At the PET-OMat-S (machine-learned potential) level, monoclinic TaTi3C2 in Pm shows a Hill-averaged shear modulus G_H of 50.26 GPa, a modulus of elasticity (Hill average) of 136.1 GPa, a Poisson's ratio (Hill) of 0.353, a v_L (polycrystal) of 5.562 km/s, an isotropic aggregate V_S of 2.648 km/s and a θ_D from the mean sound velocity of 372.8 K. According to MACE-MPA-0 (machine-learned potential), Ga6ScAlO12 in R-3 has a Hill-averaged shear modulus G_H of 67.83 GPa, a modulus of elasticity (Hill average) of 180.8 GPa, an elastic modulus C11 of 270.1 GPa, an elastic modulus C12 of 125.3 GPa, an elastic modulus C13 of 143.2 GPa and an elastic modulus C33 of 263.3 GPa. According to MACE-MPA-0 (machine-learned potential), orthorhombic CuAl5 in Pmmm has a Hill-averaged shear modulus G_H of 21.71 GPa, a modulus of elasticity (Hill average) of 60.01 GPa, a Poisson's ratio (Hill) of 0.382, a v_L (polycrystal) of 5.675 km/s, an isotropic aggregate V_S of 2.479 km/s and a θ_D from the mean sound velocity of 333.9 K. According to PET-OMat-S (machine-learned potential), orthorhombic MgAuZn in Imma has a Hill-averaged shear modulus G_H of 38.84 GPa, a modulus of elasticity (Hill average) of 101.4 GPa, a Poisson's ratio (Hill) of 0.305, a v_L (polycrystal) of 3.942 km/s, an isotropic aggregate V_S of 2.089 km/s and a θ_D from the mean sound velocity of 266.1 K. According to PET-OMAD-S (machine-learned potential), cubic ordered Mg0.5Zn0.5Pt3 in Fm-3m has a Hill-averaged shear modulus G_H of 77.07 GPa, a modulus of elasticity (Hill average) of 205.5 GPa, an elastic modulus C11 of 272.1 GPa, an elastic modulus C12 of 171.7 GPa, an elastic modulus C44 of 102.7 GPa and a Poisson's ratio (Hill) of 0.333. At the PET-OMAD-S (machine-learned potential) level, orthorhombic Ta2TiVSi4 in Pmm2 shows a Hill-averaged shear modulus G_H of 63.80 GPa, a modulus of elasticity (Hill average) of 170.3 GPa, a Poisson's ratio (Hill) of 0.335, a v_L (polycrystal) of 5.630 km/s, an isotropic aggregate V_S of 2.805 km/s and a θ_D from the mean sound velocity of 382.8 K. According to PET-OMAD-S (machine-learned potential), orthorhombic ordered Ta0.75Nb0.25 in Cmcm has a Hill-averaged shear modulus G_H of 23.00 GPa, a modulus of elasticity (Hill average) of 65.99 GPa, a Poisson's ratio (Hill) of 0.435, a v_L (polycrystal) of 3.646 km/s, an isotropic aggregate V_S of 1.240 km/s and a θ_D from the mean sound velocity of 161.3 K. In the lab, Ta0.75Nb0.25 (alloy, Im-3m) shows a Debye temperature of 260 K. At the MACE-MPA-0 (machine-learned potential) level, Pd4GeSi in P4/mmm shows a Hill-averaged shear modulus G_H of 36.82 GPa, a modulus of elasticity (Hill average) of 100.9 GPa, an elastic modulus C11 of 180.7 GPa, an elastic modulus C12 of 102.6 GPa, an elastic modulus C13 of 111.3 GPa and an elastic modulus C33 of 159.5 GPa. At the DFT (PBEsol) level, SrAlInSnO6 in R3 shows a Hill-averaged shear modulus G_H of 54.06 GPa, a modulus of elasticity (Hill average) of 137.8 GPa, an ω_max(Γ) of the simulation cell of 581.2 cm⁻¹, an excess enthalpy over a mechanical mixture of R-3 SrIn2SnO6 and R-3 SrAl2SnO6 of 21.51 meV per atom, a Poisson's ratio (Hill) of 0.274 and a v_L (polycrystal) of 5.819 km/s. According to SevenNet-0 (machine-learned potential), hexagonal CaGaAsO in P63mc has a Hill-averaged shear modulus G_H of 25.16 GPa, a modulus of elasticity (Hill average) of 64.12 GPa, an elastic modulus C11 of 85.88 GPa, an elastic modulus C12 of 32.44 GPa, an elastic modulus C13 of 27.75 GPa and an elastic modulus C33 of 79.52 GPa. At the DFT (PBEsol) level, rhombohedral InAl5Sb6 in R3 shows a Hill-averaged shear modulus G_H of 26.72 GPa, a modulus of elasticity (Hill average) of 68.38 GPa, an elastic modulus C11 of 91.01 GPa, an elastic modulus C12 of 36.24 GPa and an elastic modulus C13 of 26.39 GPa. According to MACE-MPA-0 (machine-learned potential), hexagonal LuAuO2 in P63/mmc has a Hill-averaged shear modulus G_H of 42.51 GPa, a modulus of elasticity (Hill average) of 115.2 GPa, an elastic modulus C11 of 199.6 GPa, an elastic modulus C12 of 75.31 GPa, an elastic modulus C13 of 95.70 GPa and an elastic modulus C33 of 274.7 GPa.